r²SCAN predicts that an O atom (bonded to 1 In, 2 Ga and 1 Zn; 3.41 Å from the defect) at an O vacancy (charge 0; the missing O was bonded to 1 In, 1 Ga and 2 Zn; nearest metals Ga at 1.3 Å, Zn at 1.8 Å, Zn at 1.9 Å, In at 2.4 Å and In at 3.3 Å) in amorphous In-Ga-Zn oxide (In:Ga:Zn = 2:3:1) (remark: not checked against measurements; a learned potential made the glass; with the core hole its sign may differ) has an initial-state O 1s binding-energy shift (relative to its element's mean in the defect-free film) of 0.54 eV and an initial-state O 1s binding-energy shift (relative to the same atom without the defect) of -0.13 eV. r²SCAN predicts that an O atom (bonded to 3 In; 3.81 Å from the defect) at interstitial H (charge +1; as a hydroxyl; nearest metals Zn at 2.3 Å, In at 2.4 Å, In at 2.4 Å, In at 2.6 Å and In at 3.7 Å) in amorphous InZnO_x (In/Zn = 5/1) (remark: not checked against measurements; a learned potential made the glass; without the cell's charged background, about 0.2 eV higher per unit of positive charge; with the core hole its sign may differ) has an initial-state O 1s binding-energy shift (relative to its element's mean in the defect-free film) of 0.05 eV and an initial-state O 1s binding-energy shift (relative to the same atom without the defect) of 0.14 eV. r²SCAN gives an O atom (bonded to 3 In and 1 Zn; 3.44 Å from the defect) at an O vacancy (charge +2; the missing O was bonded to 4 In; nearest metals In at 2.2 Å, In at 2.3 Å, In at 2.4 Å, In at 2.8 Å and Zn at 3.2 Å) in amorphous In-Zn oxide (In:Zn = 1:1) (remark: not checked against measurements; a learned potential made the glass; without the cell's charged background, about 0.2 eV higher per unit of positive charge; with the core hole its sign may differ) an initial-state O 1s binding-energy shift (relative to its element's mean in the defect-free film) of 0.16 eV and an initial-state O 1s binding-energy shift (relative to the same atom without the defect) of 0.21 eV. r²SCAN predicts that an O atom (bonded to 1 In and 2 Ga; 3.00 Å from the defect) at an O vacancy with one H 3.2 Å away (charge -1; as H on metal; the missing O was bonded to 1 In and 2 Ga; the metals nearest to the vacant site are In at 1.7 Å, Ga at 1.7 Å, Ga at 2.2 Å, Ga at 2.6 Å and Ga at 3.5 Å) in amorphous InGaO_x (In/Ga = 1/1) (remark: not checked against measurements; a learned potential made the glass; metals trap two of the electrons, and in HSE06 such forms are almost never as stable as charge +1; includes a lasting rearrangement of the glass; without the cell's charged background, about 0.2 eV higher per unit of positive charge; with the core hole its sign may differ) has an initial-state O 1s binding-energy shift (relative to its element's mean in the defect-free film) of -0.56 eV and an initial-state O 1s binding-energy shift (relative to the same atom without the defect) of -0.07 eV. r²SCAN predicts that an O atom (bonded to 1 Ga and 3 Zn; 3.12 Å from the defect) at an O vacancy holding two H (charge +2; as one H on metal and a hydroxyl; the missing O was bonded to 4 Zn; nearest metals Zn at 1.8 Å, Zn at 2.1 Å, Zn at 2.7 Å, Zn at 2.9 Å and Ga at 3.5 Å) in amorphous indium gallium zinc oxide with an atomic ratio of In:Ga:Zn = 1:3:6 (remark: not checked against measurements; a learned potential made the glass; without the cell's charged background, about 0.2 eV higher per unit of positive charge; with the core hole its sign may differ) has an initial-state O 1s binding-energy shift (relative to its element's mean in the defect-free film) of 0.46 eV and an initial-state O 1s binding-energy shift (relative to the same atom without the defect) of 0.06 eV. r²SCAN predicts that an O atom (bonded to 2 In and 1 Ga; 2.66 Å from the defect) at an O vacancy holding one H (charge -1; as H on metal; the missing O was bonded to 2 In and 1 Ga; nearest metals Ga at 1.8 Å, In at 2.0 Å, In at 2.4 Å, In at 3.4 Å and In at 3.5 Å) in amorphous InGaO_x (In/Ga = 2/1) (remark: not checked against measurements; a learned potential made the glass; it may ionize in a larger cell; metals trap two of the electrons, and in HSE06 such forms are almost never as stable as charge +1; includes a lasting rearrangement of the glass; without the cell's charged background, about 0.2 eV higher per unit of positive charge; with the core hole its sign may differ) has an initial-state O 1s binding-energy shift (relative to its element's mean in the defect-free film) of -0.36 eV and an initial-state O 1s binding-energy shift (relative to the same atom without the defect) of 0.33 eV. r²SCAN predicts that an O atom (bonded to 3 In and 1 Zn; 2.61 Å from the defect) at an O vacancy holding one H (charge +1; as H on metal; the missing O was bonded to 3 In; nearest metals In at 2.1 Å, In at 2.3 Å, In at 2.5 Å, In at 3.1 Å and In at 3.2 Å) in amorphous indium gallium zinc oxide with an atomic ratio of In:Ga:Zn = 4:1:1 (remark: not checked against measurements; a learned potential made the glass; without the cell's charged background, about 0.2 eV higher per unit of positive charge; with the core hole its sign may differ) has an initial-state O 1s binding-energy shift (relative to its element's mean in the defect-free film) of 0.38 eV and an initial-state O 1s binding-energy shift (relative to the same atom without the defect) of 0.16 eV. r²SCAN gives an O atom (bonded to 3 Zn; 3.40 Å from the defect) at an O vacancy holding one H (charge +1; as H on metal; the missing O was bonded to 1 Ga and 3 Zn; nearest metals Ga at 1.9 Å, Zn at 2.0 Å, Zn at 2.5 Å, Zn at 2.6 Å and Zn at 3.5 Å) in amorphous GaZnO_x (Ga/Zn = 1/2) (remark: not checked against measurements; a learned potential made the glass; without the cell's charged background, about 0.2 eV higher per unit of positive charge; with the core hole its sign may differ) an initial-state O 1s binding-energy shift (relative to its element's mean in the defect-free film) of -0.19 eV and an initial-state O 1s binding-energy shift (relative to the same atom without the defect) of 0.07 eV. r²SCAN gives an O atom (bonded to 4 Zn; 3.26 Å from the defect) at interstitial H (charge -1; as H on metal; nearest metals Zn at 1.7 Å, Zn at 1.7 Å, Ga at 2.9 Å, Zn at 3.2 Å and Zn at 3.2 Å) in amorphous Ga-Zn oxide (Ga:Zn = 1:5) (remark: not checked against measurements; a learned potential made the glass; usually not the lowest form at this charge; without the cell's charged background, about 0.2 eV higher per unit of positive charge; with the core hole its sign may differ) an initial-state O 1s binding-energy shift (relative to its element's mean in the defect-free film) of 0.12 eV and an initial-state O 1s binding-energy shift (relative to the same atom without the defect) of -0.22 eV. r²SCAN predicts that an O atom (bonded to 1 In, 1 Ga and 1 Zn; 3.52 Å from the defect) at an O vacancy holding one H (charge +1; as H on metal; the missing O was bonded to 2 Ga and 1 Zn; nearest metals Ga at 1.8 Å, Ga at 1.9 Å, Zn at 2.2 Å, Ga at 2.9 Å and Zn at 3.4 Å) in amorphous indium gallium zinc oxide with an atomic ratio of In:Ga:Zn = 1:3:2 (remark: not checked against measurements; a learned potential made the glass; without the cell's charged background, about 0.2 eV higher per unit of positive charge; with the core hole its sign may differ) has an initial-state O 1s binding-energy shift (relative to its element's mean in the defect-free film) of -0.46 eV and an initial-state O 1s binding-energy shift (relative to the same atom without the defect) of 0.00 eV. r²SCAN predicts that an O atom (bonded to 1 In, 2 Ga and 1 Zn; 3.00 Å from the defect) at an O vacancy holding one H (charge -1; as H on metal; the missing O was bonded to 2 In and 1 Ga; nearest metals In at 1.8 Å, In at 1.8 Å, Ga at 2.1 Å, In at 3.1 Å and Ga at 3.2 Å) in amorphous indium gallium zinc oxide with an atomic ratio of In:Ga:Zn = 4:2:3 (remark: not checked against measurements; a learned potential made the glass; it may ionize in a larger cell; metals trap two of the electrons, and in HSE06 such forms are almost never as stable as charge +1; without the cell's charged background, about 0.2 eV higher per unit of positive charge; with the core hole its sign may differ) has an initial-state O 1s binding-energy shift (relative to its element's mean in the defect-free film) of 0.13 eV and an initial-state O 1s binding-energy shift (relative to the same atom without the defect) of -0.14 eV. r²SCAN predicts that an O atom (bonded to 1 In and 3 Zn; 3.93 Å from the defect) at interstitial H (charge +1; as a hydroxyl; nearest metals Zn at 2.2 Å, Zn at 2.3 Å, Zn at 2.4 Å, Zn at 2.5 Å and Zn at 2.6 Å) in amorphous InZnO_x (In/Zn = 1/5) (remark: not checked against measurements; a learned potential made the glass; without the cell's charged background, about 0.2 eV higher per unit of positive charge; with the core hole its sign may differ) has an initial-state O 1s binding-energy shift (relative to its element's mean in the defect-free film) of 0.03 eV and an initial-state O 1s binding-energy shift (relative to the same atom without the defect) of 0.10 eV. r²SCAN predicts that an O atom (bonded to 3 In and 1 Ga; 2.46 Å from the defect) at an O vacancy (charge +2; the missing O was bonded to 1 In, 1 Ga and 2 Zn; nearest metals Ga at 2.3 Å, Zn at 2.3 Å, Zn at 2.5 Å, In at 2.6 Å and Zn at 3.1 Å) in amorphous In-Ga-Zn oxide (In:Ga:Zn = 3:2:1) (remark: not checked against measurements; a learned potential made the glass; without the cell's charged background, about 0.2 eV higher per unit of positive charge; with the core hole its sign may differ) has an initial-state O 1s binding-energy shift (relative to its element's mean in the defect-free film) of 0.49 eV and an initial-state O 1s binding-energy shift (relative to the same atom without the defect) of 0.34 eV. r²SCAN predicts that an O atom (bonded to 2 Ga and 1 Zn; 3.92 Å from the defect) at interstitial H (charge -1; as H on metal; nearest metals Ga at 1.7 Å, Ga at 1.9 Å, Ga at 2.7 Å, Ga at 3.3 Å and Ga at 3.4 Å) in amorphous GaZnO_x (Ga/Zn = 5/1) (remark: not checked against measurements; a learned potential made the glass; usually not the lowest form at this charge; without the cell's charged background, about 0.2 eV higher per unit of positive charge; with the core hole its sign may differ) has an initial-state O 1s binding-energy shift (relative to its element's mean in the defect-free film) of -0.08 eV and an initial-state O 1s binding-energy shift (relative to the same atom without the defect) of -0.26 eV. r²SCAN predicts that an O atom (bonded to 2 Ga and 1 Zn; 3.40 Å from the defect) at interstitial H (charge +1; as a hydroxyl; nearest metals Ga at 2.3 Å, Ga at 2.5 Å, Ga at 2.5 Å, Ga at 2.7 Å and Zn at 2.8 Å) in amorphous GaZnO_x (Ga/Zn = 2/1) (remark: not checked against measurements; a learned potential made the glass; includes a lasting rearrangement of the glass; without the cell's charged background, about 0.2 eV higher per unit of positive charge; with the core hole its sign may differ) has an initial-state O 1s binding-energy shift (relative to its element's mean in the defect-free film) of 0.09 eV and an initial-state O 1s binding-energy shift (relative to the same atom without the defect) of 0.08 eV. r²SCAN predicts that an O atom (bonded to 2 In and 2 Ga; 2.75 Å from the defect) at interstitial H (charge +1; as a hydroxyl; nearest metals Ga at 2.4 Å, Ga at 2.5 Å, In at 2.5 Å, Ga at 2.6 Å and In at 2.8 Å) in amorphous InGaO_x (In/Ga = 1/2) (remark: not checked against measurements; a learned potential made the glass; without the cell's charged background, about 0.2 eV higher per unit of positive charge; with the core hole its sign may differ) has an initial-state O 1s binding-energy shift (relative to its element's mean in the defect-free film) of -0.40 eV and an initial-state O 1s binding-energy shift (relative to the same atom without the defect) of 0.06 eV.